r²SCAN+rVV10 shifted to the HSE06 gap predicts that Hf(HPO3)2 [P-3m1, No. 164] has a zero-frequency electronic refractive index of 1.68, a high-frequency dielectric constant of 2.84, a refractive index at a wavelength of 589 nm of 1.70, an optical birefringence (λ → ∞) of 0.058, a Δn at 589 nm of 0.060 and an Abbe coefficient of 57. r²SCAN shifted to the HSE06 gap predicts that NaAgCdS2 [P3m1, No. 156] has a zero-frequency electronic refractive index of 2.39, a high-frequency dielectric constant of 5.72, a refractive index at a wavelength of 589 nm of 2.47, an optical birefringence (λ → ∞) of 0.129, a Δn at 589 nm of 0.031 and a direct absorption edge (α = 1 μm⁻¹) of 0.96 eV. r²SCAN+rVV10 shifted to the HSE06 gap predicts that Sr4SnS5 [I4, No. 79] has a zero-frequency electronic refractive index of 2.36, a high-frequency dielectric constant of 5.55, a refractive index at a wavelength of 589 nm of 2.55, an optical birefringence (λ → ∞) of 0.073, a Δn at 589 nm of 0.212 and an Abbe coefficient of 6.4. r²SCAN+rVV10 shifted to the HSE06 gap gives TlNCl [Immm, No. 71] a zero-frequency electronic refractive index of 1.90, a high-frequency dielectric constant of 3.59, a refractive index at a wavelength of 589 nm of 1.95, an optical birefringence (λ → ∞) of 0.111, a Δn at 589 nm of 0.124 and an Abbe coefficient of 21. r²SCAN+rVV10 shifted to the HSE06 gap gives Fr2TlLaI6 [Fm-3m] a zero-frequency electronic refractive index of 1.95, a high-frequency dielectric constant of 3.81, a refractive index at a wavelength of 589 nm of 2.04, an Abbe coefficient of 15, a direct absorption edge (α = 1 μm⁻¹) of 3.76 eV and a computed blueshift of the absorption onset from the bandgap of 0.12 eV. r²SCAN shifted to the HSE06 gap predicts that CsK3Cd2Sn2 [Pm] has a zero-frequency electronic refractive index of 3.31, a high-frequency dielectric constant of 11.0, a refractive index at a wavelength of 589 nm of 3.81, an optical birefringence (λ → ∞) of 0.809, a Δn at 589 nm of 1.572 and a direct absorption edge (α = 1 μm⁻¹) of 0.76 eV. r²SCAN+rVV10 shifted to the HSE06 gap gives Li2UGeTe4 [P2/m, No. 10] a zero-frequency electronic refractive index of 3.28, a high-frequency dielectric constant of 10.8, a refractive index at a wavelength of 589 nm of 3.56, an optical birefringence (λ → ∞) of 0.335, a Δn at 589 nm of 1.247 and a direct absorption edge (α = 1 μm⁻¹) of 1.40 eV. r²SCAN shifted to the HSE06 gap gives KAg(NO3)2 [P2_1/c, No. 14] a zero-frequency electronic refractive index of 1.68, a high-frequency dielectric constant of 2.83, a refractive index at a wavelength of 589 nm of 1.71, an optical birefringence (λ → ∞) of 0.229, a Δn at 589 nm of 0.245 and an Abbe coefficient of 29.